Calculated properties

Compound	Case	Method	Remark	Result
amorphous InZnO_x (In/Zn = 1/5)	Zn atom (bonded to 4 O at 1.95 to 2.04 Å), defect-free, melt-quenched sample 5	r2SCAN with semicore states	such values missed their lab check; a learned potential made the glass	⁶⁷Zn quadrupolar coupling constant C_Q 34.4 MHz
amorphous InZnO_x (In/Zn = 1/3)	Zn atom (bonded to 4 O; 4.00 Å from the defect) at an O vacancy (charge +2; the missing O was bonded to 2 In and 1 Zn; nearest metals In at 2.4 Å, In at 2.4 Å, Zn at 2.7 Å, Zn at 3.0 Å and Zn at 3.4 Å)	LAK on r2SCAN geometries	such values missed their lab check; a learned potential made the glass	⁶⁷Zn quadrupolar coupling constant C_Q 22.4 MHz
amorphous Ga-Zn oxide (Ga:Zn = 1:2)	Zn atom (bonded to 4 O; 2.38 Å from the defect) at interstitial H (charge +1; as a hydroxyl; nearest metals Zn at 2.4 Å, Zn at 2.5 Å, Zn at 2.6 Å, Zn at 3.2 Å and Zn at 3.2 Å)	r2SCAN	such values missed their lab check; a learned potential made the glass	⁶⁷Zn quadrupolar coupling constant C_Q 20.9 MHz; quadrupole asymmetry parameter η 0.73
amorphous GaZnO_x (Ga/Zn = 1/5)	Zn atom (bonded to 4 O; 3.99 Å from the defect) at an O vacancy holding one H (charge -1; as H on metal; the missing O was bonded to 1 Ga and 3 Zn; nearest metals Zn at 1.6 Å, Zn at 2.2 Å, Zn at 2.2 Å, Ga at 2.3 Å and Zn at 3.3 Å)	HSE06 on r2SCAN geometries	such values missed their lab check; a learned potential made the glass; it may ionize in a larger cell; metals trap two of the electrons, and in HSE06 such forms are almost never as stable as charge +1	⁶⁷Zn quadrupolar coupling constant C_Q -23.2 MHz
amorphous InGaZnO_x (In/Ga/Zn molar ratio 1/3/6)	Zn atom (neighbours O at 1.90, 1.96, 2.03 and 2.06 Å; nearest metal Ga at 2.75 Å; 2.36 Å from the defect) at interstitial H (charge +1; as a hydroxyl; nearest metals Zn at 2.4 Å, Zn at 2.4 Å, Zn at 2.6 Å, Ga at 2.8 Å and Zn at 2.8 Å)	LAK on r2SCAN geometries	such values missed their lab check; a learned potential made the glass; includes a lasting rearrangement of the glass; the sign means little, as η is near 1	⁶⁷Zn quadrupolar coupling constant C_Q 23.8 MHz; quadrupole asymmetry parameter η 0.92
amorphous GaZnO_x (Ga/Zn = 1/1)	Zn atom (neighbours O at 1.86, 2.02, 2.16 and 2.18 Å; nearest metal Zn at 2.87 Å; 2.42 Å from the defect) at an O vacancy (charge +2; the missing O was bonded to 1 Ga and 2 Zn; nearest metals Zn at 1.9 Å, Ga at 2.4 Å, Zn at 2.4 Å, Ga at 2.7 Å and Zn at 2.8 Å)	r2SCAN	such values missed their lab check; a learned potential made the glass; the sign means little, as η is near 1	⁶⁷Zn quadrupolar coupling constant C_Q 38.8 MHz; quadrupole asymmetry parameter η 0.91
amorphous InGaZnO_x (In/Ga/Zn molar ratio 2/3/1)	Zn atom (neighbours O at 2.05, 2.10, 2.12 and 2.14 Å; H at 1.74 Å; nearest metal Ga at 2.87 Å; 1.74 Å from the defect) at interstitial H (charge -1; as H on metal; nearest metals Zn at 1.7 Å, Zn at 2.0 Å, In at 2.4 Å, In at 2.8 Å and Ga at 3.6 Å)	LAK on r2SCAN geometries	such values missed their lab check; a learned potential made the glass; usually not the lowest form at this charge; includes a lasting rearrangement of the glass	⁶⁷Zn quadrupolar coupling constant C_Q 13.1 MHz; quadrupole asymmetry parameter η 0.59
amorphous In-Zn oxide (In:Zn = 2:1)	Zn atom (neighbours O at 1.93, 1.99, 1.99 and 2.06 Å; nearest metal Zn at 2.92 Å; 2.44 Å from the defect) at interstitial H (charge +1; as a hydroxyl; nearest metals Zn at 2.4 Å, Zn at 2.6 Å, In at 2.7 Å, In at 2.9 Å and In at 2.9 Å)	LAK on r2SCAN geometries	such values missed their lab check; a learned potential made the glass; the sign means little, as η is near 1	⁶⁷Zn quadrupolar coupling constant C_Q 23.8 MHz; quadrupole asymmetry parameter η 0.99
amorphous InGaZnO_x (In/Ga/Zn molar ratio 1/3/2)	Zn atom (bonded to 4 O at 1.91 to 2.17 Å), defect-free, melt-quenched sample 8	r2SCAN with semicore states	such values missed their lab check; a learned potential made the glass	⁶⁷Zn quadrupolar coupling constant C_Q -26.0 MHz
amorphous InGaZnO_x (In/Ga/Zn molar ratio 3/1/2)	Zn atom (bonded to 4 O; 3.59 Å from the defect) at interstitial H (charge -1; as a hydroxyl; nearest metals Ga at 2.6 Å, In at 2.7 Å, In at 2.7 Å, Zn at 2.8 Å and Zn at 2.8 Å)	LAK on r2SCAN geometries	such values missed their lab check; a learned potential made the glass; metals trap two of the electrons, and in HSE06 such forms are almost never as stable as charge +1; includes a lasting rearrangement of the glass	⁶⁷Zn quadrupolar coupling constant C_Q -20.3 MHz
amorphous Ga-Zn oxide (Ga:Zn = 2:1)	Zn atom (bonded to 3 O and 1 H; to 4 O without the defect; 1.75 Å from the defect) at an O vacancy holding one H (charge -1; as H on metal; the missing O was bonded to 2 Ga and 1 Zn; nearest metals Ga at 1.6 Å, Zn at 1.8 Å, Ga at 3.1 Å, Zn at 3.4 Å and Ga at 3.5 Å)	LAK on r2SCAN geometries	such values missed their lab check; a learned potential made the glass; metals trap two of the electrons	⁶⁷Zn quadrupolar coupling constant C_Q 13.5 MHz
amorphous InGaZnO_x (In/Ga/Zn molar ratio 5/1/6)	Zn atom (bonded to 4 O at 1.96 to 2.12 Å), defect-free, melt-quenched sample 6	r2SCAN with semicore states	such values missed their lab check; a learned potential made the glass	⁶⁷Zn quadrupolar coupling constant C_Q 17.5 MHz